At the r²SCAN+rVV10 level, SrZrO3 in the perovskite structure with 1 Na and 1 F substituting for Sr and O, respectively, per 8 f.u. (lowest arrangement found, stress-free, space group Pm, pseudocubic axes a ≤ b ≤ c) (remark: not checked against measurements; includes local shifts around the defects) shows a mean Zr polar displacement along the a axis of 0.025 Å, a mean polar displacement Δ_Zr along b of 0.010 Å and a mean polar off-centring of zirconium along the c axis of 0.000 Å.
According to r²SCAN+rVV10, BaZrO3 in the perovskite structure with 1 Ta and 1 N substituting for Zr and O, respectively, per 8 f.u. (lowest arrangement found, stress-free, space group P4, pseudocubic axes a ≤ b ≤ c) (remark: not checked against measurements; its symmetry isn't settled; includes local shifts around the defects) has a mean Zr polar displacement along the a axis of 0.000 Å, a mean polar displacement Δ_Zr along b of 0.000 Å, a mean polar off-centring of zirconium along the c axis of 0.014 Å and an ionic polarisation using formal charges of 4.0 μC/cm².
At the r²SCAN+rVV10 level, perovskite SrZrO3 with 2 substitutional Ga_Zr and 1 V_O in 8 formula units (lowest arrangement found, stress-free, space group Amm2, pseudocubic axes a ≤ b ≤ c) (remark: not checked against measurements; includes local shifts around the defects) shows a mean Zr polar displacement along the a axis of 0.008 Å, a mean polar displacement Δ_Zr along b of 0.008 Å and a mean polar off-centring of zirconium along the c axis of 0.000 Å.